First-principles data

When La2Ni2AlSi in P4mm, #99 is calculated with DFT-PBEsol, the D(E) averaged from about 0.2 eV below to about 0.2 eV above E_F is 0.635 states/eV per atom, the Hill-averaged shear modulus G_H is 23.79 GPa, the Young's modulus (Voigt–Reuss–Hill average) is 63.46 GPa, the single-crystal elastic constant C11 is 135.3 GPa, the single-crystal elastic constant C12 is 43.16 GPa and the single-crystal elastic constant C13 is 39.68 GPa.
We ran DFT (LDA) on BaZnH2O2At2 in Cm, #8 and found that its volume is 21.9 Å³ per atom.
When HfTi2SiC4 in P3m1 (+1.6% biaxial strain in the (0001) plane) is calculated with DFT-r2SCAN, the volume is 13.2 Å³ per atom.
When Ag3Au3H4F2 in Cm, #8 is calculated with DFT (LDA), the E_form is -0.24 eV atom⁻¹.